* RhCl(CO)2 on the Al/Rh-terminated (110) surface of RhAl: rev-vdW-DF2 (remark: some starts fell apart, so it may be short-lived) shortest interfacial Rh–Al bond, adsorbate Rh to surface Al 2.37 Å, shortest Rh(adsorbate)–Rh(surface) bond length 2.80 Å, shortest interfacial C–Rh bond, adsorbate C to surface Rh 1.99 Å, shortest interfacial Cl–Al bond, adsorbate Cl to surface Al 2.56 Å, shortest interfacial Cl–Rh bond, adsorbate Cl to surface Rh 2.58 Å, d_max(Rh-C) within the adsorbate 2.02 Å